- amorphous SiO2 with 4.1 × 10¹⁴ F atoms/cm², etch step (*O)SiF3 + CH3F(g) → *OCH3 + SiF4(g) (CH3F breaking the last Si-O back bond; once the site has reacted with 1 HF), reaction site: Si, initial bonds to F: 1.56, 1.57 and 1.57 Å, to O: 1.61 Å, bond broken: 1.61 Å, cell area: 1.45 nm²: r²SCAN+rVV10 (remark: one edge is a state of the slab's back; one patch of a glass that a learned potential made; one site of one small amorphous model; the surface is metastable, as it has a lower form) lowest unoccupied energy level of the slab relative to vacuum after the reaction step and removal of any gaseous product -2.22 eV